Calculated properties

LiSn₂Te₃ (space group C2/c, monoclinic); r2SCAN; mass per unit volume 5.91 g/cc; energy above the convex hull of competing phases 14 meV atom⁻¹; atomization energy per atom 2.95 eV per atom; DOS at the Fermi level 0.50 per eV per atom
Cs2LiGaF6 (space group P-3m1); HSE06; formation enthalpy -2.95 eV per atom
Ra₂BaPtPo₂ (space group P3̄m1, trigonal); the RPA on the volume (on PBEsol's orbitals); RPA equilibrium volume 42.60 Å3/atom
YAuIn (space group P6̄2m, hexagonal); PBE; shear modulus μ 39.6 GPa; E 103 GPa
ErIr2Si (space group R-3m); PBE; mass per unit volume 14.37 g/cc; DOS at the Fermi level 0.48 per eV per atom
SrCoGe₂O₆ (space group R3, rhombohedral); r2SCAN+U; theoretical direct band gap 3.34 eV
B-type Tb₂O₃; r2SCAN; mass per unit volume 8.70 g/cc; energy above the convex hull of competing phases 25 meV atom⁻¹ [expt.: density = 8.561 g/cm³ (monoclinic)]
Co₇Ga₆Ge₂ (space group R3̄m, rhombohedral); r2SCAN; cell volume per atom 12.2 Å3/atom
RbLiP₂O₆ (space group C2, monoclinic); r2SCAN; mass per unit volume 2.86 g/cc; energy above the convex hull of competing phases 30 meV atom⁻¹; atomization energy per atom 5.02 eV per atom
BiCdO₂Br (space group Cmcm, orthorhombic); vdW-DF3-opt2; magnetization M 0.00 μ_B/atom
Rb₃NiO₂(O₂)₂ (space group P1, triclinic); r2SCAN+U; magnetization M 0.20 μ_B/atom
LaY₂B₆ (space group P6/mmm, hexagonal); r2SCAN; cell volume per atom 12.7 Å3/atom
VFeB₈ (space group P2/m, monoclinic); PBE; formation enthalpy -0.27 eV per atom
cubic double perovskite Sr₂MnWO₆ (space group Fm3̄m, cubic); r2SCAN+U; formation enthalpy -2.76 eV per atom
Mg2ZnP2 (space group P2/m); HSE06; theoretical direct band gap 1.64 eV
CaHfN₂ (space group R3̄m, rhombohedral); r2SCAN; magnetization M 0.00 μ_B/atom